Formula; Symmetry; System; Functional; Average distance between the defect Si atom and 3 neighboring N atoms [Å]
wurtzite AlN; P63mc; Si on Al's site, charge -1, Cs symmetry; PBEsol at r²SCAN's lattice; 1.825